First-principles data

Formula & System & Functional & Remark & Ga 1s BE shift (initial state only) vs. mean Ga BE of the defect-free film [eV] & Initial-state ΔBE(Ga 1s) vs. the same atom without the defect [eV] \\
\hline
a-In–Ga–Zn–O with cation ratio In:Ga:Zn = 3:2:1 & Ga atom (neighbours O at 1.85, 1.89, 1.91 and 2.03 Å; H at 1.67 Å; nearest metal Ga at 2.79 Å; 1.67 Å from the defect) at an O vacancy holding one H (charge -1; as H on metal; the missing O was bonded to 2 In and 2 Ga; nearest metals Ga at 2.0 Å, In at 2.1 Å, In at 2.2 Å, Ga at 2.2 Å and In at 3.5 Å) & DFT-r2SCAN & not checked against measurements; a learned potential made the glass; metals trap two of the electrons, and in HSE06 such forms are almost never as stable as charge +1; without the cell's charged background, about 0.2 eV higher per unit of positive charge; with the core hole its sign may differ & -0.25 & -0.22 \\
amorphous InGaZnO$_4$ & Ga atom (bonded to 4 O; 3.42 Å from the defect) at an O vacancy (charge +2; the missing O was bonded to 1 In and 3 Zn; nearest metals Zn at 2.0 Å, Zn at 2.1 Å, In at 2.3 Å, Zn at 2.6 Å and In at 3.2 Å) & DFT-r2SCAN & not checked against measurements; a learned potential made the glass; without the cell's charged background, about 0.2 eV higher per unit of positive charge; with the core hole its sign may differ & 0.02 & 0.43 \\